r2SCAN run on monoclinic Rh8CdNa3O16 (Pm, #6) finished: mass per unit volume = 7.07 g/cm3, energy relative to the most stable decomposition products = 13 meV per atom, E_coh = 4.49 eV per atom, DOS(E_F) = 0.32 per eV per atom